First-principles data

crystal; space group; theory; result
Co2(SeO3)Cl2; No. 11; r2SCAN+U+rVV10; "energy above hull (E_hull) 31 meV/atom; theoretical density 4.13 g/cm³"
C20H19F; No. 2; r2SCAN+rVV10; "m*_DOS (electrons) 3.7 m₀; N_C (300 K) 1.8e+20 cm⁻³; splitting between the lowest and second-lowest conduction bands 0.24 eV; hole effective mass 9.9 m₀; valence band DOS mass 10 m₀; effective density of states in the valence band at 300 K 8.1e+20 cm⁻³"